Calculated properties

[MS2] monoclinic PbSn₂O₃ (No. 11) (remark: doubtful: it includes the strain energy of another functional's geometry): enthalpy of formation = -1.23 eV per atom
[DFT-LDA] trigonal Au₃AgIn (No. 156): enthalpy of formation = -0.04 eV per atom
[PET-MAD-S 1.6 (machine-learned potential)] tetragonal HfSi₅N₈ (No. 82): enthalpy of formation = -1.20 eV per atom
[DFT (PBEsol)] trigonal Ga₃AlP₂N₂ (No. 156): enthalpy of formation = -0.30 eV per atom